First-principles data

| compound | space group | case | functional | remark | result |
|---|---|---|---|---|---|
| hydroxylated m-HfO₂(-111) with 2.3 terminal and 2.3 bridging OH groups per nm² | - | band of the bend of CH bonded to two C (mixed with the bend of NH bonded to C and Hf; C-C stretch of CH bonded to two C; the 3rd highest in wavenumber of 9 such; one mode per cell) at the reacting site after the step OH* + aniline → NHPh* + H2O, A_cell = 1.3 nm² | r2SCAN+rVV10 | not checked against measurements; the product may have lower forms | surface-normal component of the infrared intensity per cell 5.6 km/mol |
| gaseous ZnCl2(NCMe) | - | name: (acetonitrile)dichlorozinc | ωB97X-D3(BJ) | - | Zn–Cl interatomic distance (central atom to ligand) 2.138 Å; distance between the zinc and nitrogen atoms 2.119 Å; Cl–Zn–Cl interatomic angle 148 °; angle subtended at Zn by Cl and N 106 ° |
| interstitial H in amorphous In-Ga-Zn oxide (In:Ga:Zn = 1:2:1) | - | mean over 3 sites with 2 In around the hydroxyl's O | HSE06 hybrid DFT | a learned potential made the glass; not checked against measurements | Ea,min (single proton hop to another O, q = +1) 1.14 eV |
| SiC | P6₃mc, hexagonal | Sn_Si at the C-core 30° Shockley partial in the basal plane, 4H polytype, Burgers vector 1/3⟨1-100⟩, line along ⟨11-20⟩, glide plane (0001), core structure: glide set, with its core atoms paired along the line, one defect per 12.3 Å of line | r2SCAN meta-GGA | - | dNN(Sn) at the dislocation core, q = 0 2.12 Å; Loewdin partial charge of the tin atom at the dislocation core, for overall defect charge 0 1.04 e; lowest-energy site to core center distance (q = 0) 1.5 Å; excess Voronoi volume of its most stable site in the clean dislocation core, for charge state 0 11.6 % |
| single sulfur vacancy in a freestanding 2H-MoS₂ monolayer at a biaxial tensile strain of 2% | - | - | rev-vdW-DF2 | - | stable defect charge q (EF = midgap) 0.00 e |
| Hf(NMe2)4 adsorbed on Ge(100)-(2×1), with one Cl on each dimer atom | - | molecularly adsorbed at 0.78 per nm² | HSE06-D3//r2SCAN+rVV10 | not checked against measurements; the gap nearly closes, so it's sensitive to the cell and method; at best metastable, as a reacted form is lower in r2SCAN+rVV10 | E_ads (negative for stable adsorption) -0.65 eV |
| pristine GaAs (110) facet | - | Cl atom (bonded to Hf, and to Ga of the surface; one of 2 alike) of intact adsorbed HfCl4, adsorption density 0.74 nm⁻² | HSE06 ΔSCF on r2SCAN+rVV10 geometries | its lab check passed, but had no case like this | BE(Cl 2p3/2) relative to E_vac of the surface prior to adsorption (single-line experimental calibration) 203.96 eV |
| Mo | Im-3m, cubic | isolated 2.28 nm thick (111) slab, 25 monolayers, 300 K, transport along [1-21] | PBEsol + non-self-consistent spin-orbit coupling on rescaled r2SCAN geometries | not checked against measurements | ballistic electrical conductance per unit transverse length 14.5 G₀/nm; ballistic conductance per unit cross-sectional area 0.499 ×10¹⁵ S/m²; ratio of ballistic conductance per cross-sectional area to that of the bulk 0.394; bulk-normalized conductivity (CRTA, same τ as bulk) 0.151 |